Task: estimate the Kwant, on bands from HSE06 with spin-orbit coupling result for tetragonal rutile tin dioxide (remark: or less).
Answer: peak forward tunneling current density -6 log₁₀ of A/cm² and tunnelling current at a reverse bias of 0.3 V -6 log₁₀ of A/cm²

Q: What does Kwant, on bands from HSE06 with spin-orbit coupling give for chalcopyrite-type BeSiP2?
A: The peak forward tunneling current density is -2.47 log₁₀ of A/cm², the zero-bias tunnelling resistance-area product R_0A is 0.5 log₁₀ of Ω cm² and the tunnelling current at a reverse bias of 0.3 V is 0.6 log₁₀ of A/cm².

Task: estimate the Kwant, on bands from HSE06 with spin-orbit coupling result for AlSiP in R3m (remark: or less, for an indirect gap, without phonons).
Answer: peak forward tunneling current density -6 log₁₀ of A/cm² and tunnelling current at a reverse bias of 0.3 V -6 log₁₀ of A/cm²

Q: What does Kwant, on bands from HSE06 with spin-orbit coupling give for In6PtGe2O9 in Fm-3m (donors: 10, acceptors: 10, bias: 0.3, permittivity: 8.38) (remark: or less, for an indirect gap, without phonons, with a chosen permittivity of 8.38)?
A: The peak forward tunneling current density is -6 log₁₀ of A/cm².

Task: estimate the Kwant, on bands from HSE06 with spin-orbit coupling result for silver gallium telluride in I-42d.
Answer: peak forward tunneling current density 5.4 log₁₀ of A/cm², zero-bias tunnelling resistance-area product R_0A -6.56 log₁₀ of Ω cm² and tunnelling current at a reverse bias of 0.3 V 6.3 log₁₀ of A/cm²

Task: estimate the Kwant, on bands from HSE06 with spin-orbit coupling result for Cu2InGaTe4 in I-4.
Answer: peak forward tunneling current density 5.34 log₁₀ of A/cm², zero-bias tunnelling resistance-area product R_0A -6.6 log₁₀ of Ω cm² and tunnelling current at a reverse bias of 0.3 V 6.4 log₁₀ of A/cm²